Computed values

trigonal C3Ta2Zr4 in P3m1, no. 156 was studied in DFT (PBEsol), where its calculated bandgap energy equals 0.00 eV.
rhombohedral SnTe5Zn4 in R-3m, no. 166 was studied in DFT (PBEsol), where its calculated bandgap energy equals 0.00 eV.
tetragonal Ba2H4Pt in I4/mmm, no. 139 was studied in B3PW91, where its calculated bandgap energy equals 2.83 eV.
Within HSE12, cubic MoZn4Zr in F-43m, no. 216 is found to have a calculated bandgap energy of 0.00 eV.
Within B1WC, triclinic rubidium tribromide (RbBr3) in P-1, no. 2 is found to have a calculated bandgap energy of 2.60 eV.
cubic FeV4W3 in Im-3m, no. 229 (+1.8% shear, axes [110] and [001]) was studied in hybrid DFT (HSE06), where its calculated bandgap energy equals 0.00 eV.
hexagonal PSr in P-6m2, no. 187 (at the lattice parameters of CaP) was studied in DFT (r2SCAN), where its calculated bandgap energy equals 0.71 eV.
Within DFT (PBEsol), rhombohedral AlCuRu2 in R-3m, no. 166 (at the lattice parameters of Ru2NiCu) is found to have a calculated bandgap energy of 0.00 eV.
hexagonal AuSbSr in P-6m2, no. 187 was studied in AM05, where its calculated bandgap energy equals 0.00 eV.
cubic InLaScZn in F-43m, no. 216 was studied in MS-PBEl, where its calculated bandgap energy equals 0.00 eV.
Within hybrid DFT (HSE06), rhombohedral In4N4SZn in R3m, no. 160 ((0001) in-plane biaxial strain of +2%) is found to have a calculated bandgap energy of 0.42 eV.
Within hybrid DFT (HSE06), tetragonal In2O5Sr2 in I-42m, no. 121 (at the lattice parameters of Ba2In2O5) is found to have a calculated bandgap energy of 2.85 eV.
HfZr2S6 in P-31m was studied in HSEsol, where its calculated bandgap energy equals 1.62 eV.
cubic Ir3RuSr8 in Pm-3m, no. 221 (+1% [111] uniaxial strain) was studied in HISS, where its calculated bandgap energy equals 0.00 eV.
Within hybrid DFT (HSE06), rhombohedral Rh3Sr2Zn in R-3m, no. 166 (at the lattice parameters of La2Rh3Zn) is found to have a calculated bandgap energy of 0.00 eV.
Within evGW@r²SCAN, triclinic Br6PdSe2 in P-1, no. 2 (at 4 GPa) is found to have a calculated bandgap energy of 1.94 eV.
cubic F6NaRb2Zn in Fm-3m, no. 225 was studied in r²SCAN+SOC, where its calculated bandgap energy equals 0.00 eV.
Within hybrid DFT (HSE06), cubic FeIr7 in Fm-3m, no. 225 (at 20 GPa) (remark: not the ground state) is found to have a calculated bandgap energy of 0.00 eV.
Within DFT (LDA), cubic Ag2CaIn in Fm-3m, no. 225 (at the lattice parameters of YAg2In) is found to have a calculated bandgap energy of 0.00 eV.
Within hybrid DFT (HSE06), monoclinic FeNi10Pt in C2/m, no. 12 (-2.4% [010] uniaxial strain) is found to have a calculated bandgap energy of 0.00 eV.
YLaCu in Cmcm was studied in HSE12, where its calculated bandgap energy equals 0.00 eV.
trigonal GaNaS2 in P-3m1, no. 164 (at the lattice parameters of NaInS2) was studied in GW (G0W0@HSE06), where its calculated bandgap energy equals 2.88 eV.
rhombohedral CaO6PbSrZr in R3, no. 146 (+0.8% [1-100] uniaxial strain) was studied in hybrid DFT (HSE06), where its calculated bandgap energy equals 3.88 eV.
trigonal AsNiTe in P3m1, no. 156 was studied in rVV10, where its calculated bandgap energy equals 0.00 eV.